Calculated properties

orthorhombic Hf0.5Zr0.5O2(100) on amorphous Al2O3, Zr atom (bonded to 6 O at 2.12 to 2.29 Å; 2.1 Å from the defect's centre; 1.4 Å into the orthorhombic Hf0.5Zr0.5O2 from the interface) at an O vacancy (charge -1; spin moment 1 μB; at the interface) in a stack
functional: r²SCAN ΔSCF on HSE06 geometries
remark: atoms' shifts narrowly missed their lab check; one small model of the interface; the alloy is an ordered stand-in; the mean of any spin-split line
core-level Zr 3d binding-energy shift (relative to the same atom without the defect): -2.24 eV

monoclinic HfO2 (space group P21/c), Sc on Hf's site next to Zr on Hf's site, charge -1, atom: Zr with 7 O at 2.02 to 2.28 Å, part of the defect
functional: PBEsol ΔSCF on r²SCAN geometries
remark: such values missed their lab check, which had only other elements
core-level Zr 3d binding-energy shift (relative to Zr on Hf's site at charge 0): -0.26 eV

orthorhombic Hf0.5Zr0.5O2(100) on amorphous SiO2, Zr atom (bonded to 6 O at 2.02 to 2.33 Å; 2.3 Å from the defect's centre; 1.5 Å into the orthorhombic Hf0.5Zr0.5O2 from the interface) at an O vacancy (charge 0; 0.4 Å into the orthorhombic Hf0.5Zr0.5O2 from the interface) in a stack
functional: HSE06 ΔSCF
remark: atoms' shifts narrowly missed their lab check; one small model of the interface; the alloy is an ordered stand-in
core-level Zr 3d binding-energy shift (relative to the same atom without the defect): -0.19 eV

c-diindium trioxide, Zr_In–Al_In pair, charge +1, on the In site with 6 O at 2.18 Å and the In site with 6 O at 2.13 to 2.23 Å, atom: Zr with 6 O at 2.07 to 2.21 Å, part of the defect
functional: PBEsol ΔSCF on r²SCAN geometries
remark: such values missed their lab check, which had only other elements
core-level Zr 3d binding-energy shift (relative to Zr on In's site at charge +1): -0.01 eV

ZrO2/SiO2 on Si(001), Zr atom (bonded to 6 O at 2.01 to 2.15 Å; bonded to the added O; 3.7 Å into the amorphous ZrO2 from the SiO2/ZrO2 interface nearest the channel's lower face) at interstitial O (charge -2; 3.2 Å into the amorphous ZrO2 from the SiO2/ZrO2 interface nearest the channel's lower face) in a stack
functional: PBEsol ΔSCF on HSE06 geometries
remark: atoms' shifts narrowly missed their lab check; one small model of the interface; includes a wider rearrangement of the stack; a final state kept from drawing electrons into an empty level
core-level Zr 3d binding-energy shift (relative to the mean line inside the amorphous ZrO2 without the defect): -0.28 eV
initial-state part of the Zr 3d shift (relative to the mean line inside the amorphous ZrO2 without the defect): -0.36 eV
final-state (screening) part of the Zr 3d shift (relative to the mean line inside the amorphous ZrO2 without the defect): 0.08 eV